Computed values

| Crystal | Symmetry | System | Functional | Remark | Result |
|---|---|---|---|---|---|
| hexagonal SnGe | No. 186 | - | LAK | doubtful: it includes the strain energy of another functional's geometry | energy relative to the I-4m2 structure -389.1 meV/atom |
| tetragonal MnCuZnAl | No. 99 | at 8 GPa | PBE | - | lattice constant a 2.714 Å; lattice constant c 6.754 Å; density 7.040 g/cm³; mean distance to the nearest neighbour 2.547 Å; shortest distance from Al to its first shell of neighbours 2.543 Å; longest distance from Al to its first shell of neighbours 2.714 Å |